First-principles data

cubic Nb (space group Im-3m), under [110] uniaxial tensile stress by r2SCAN (remark: the structure may change to another form before the highest stress; past the first instability in r2SCAN) -> minimum Nb–Nb distance at maximum stress among atoms that are neighbors in the unstrained crystal 2.66 Å, maximum Nb-Nb distance at maximum stress among pairs that are neighbors at zero strain 3.88 Å